DFT results

[r2SCAN+rVV10] InGeBr3 [R3c]: net magnetic moment μ = 0.0 Bohr magnetons per atom